DFT results

Crystal & System & Functional & Wiberg index of the bond between nickel and the ligand's endocyclic nitrogen & Lowest Wiberg index between nickel and an aqua ligand & max. WBI(Ni–OH2) \\
\hline
[Ni(C₅H₅N)(H₂O)₅]2+ cation in aqueous media & octahedral, triplet, ligand bound by 1 ring N; ligand, in any protonation state: pyridine & ωB97M-V/SMD//B3LYP-D4 with no outer waters & 0.24 & 0.15 & 0.16 \\
[Ni(C₂H₂N₃)(H₂O)₅]+ in aqueous media & octahedral, triplet, ligand bound by 1 ring N; ligand, in any protonation state: 1,2,4-triazole & ωB97M-V/SMD//B3LYP-D4 with no outer waters & 0.26 & 0.15 & 0.16 \\